Simulation summary

| formula | method | Pt-C distance in the transition state (breaking bond) [Å] | magnitude of the transition state's imaginary frequency (rigid slab) [cm-1] | net Bader charge on the adsorbate in the transition state [e] | zero-point correction to the forward barrier [eV] |
|---|---|---|---|---|---|
| Pt(CH3)(CO)2* → Pt(CO)2* + CH3* on Si-terminated PtSi(011) (b < a < c) | rev-vdW-DF2 | 2.31 | 116 | -0.38 | -0.04 |